CaIn2GeO6 in R3 (R3 order with 60% unlike pairs) was studied in HSE06 hybrid DFT (remark: doubtful: it includes the strain energy of another functional's geometry), where its configurational energy relative to the ordered R3̄ structure containing 40% unlike pairs equals 43.05 meV per atom.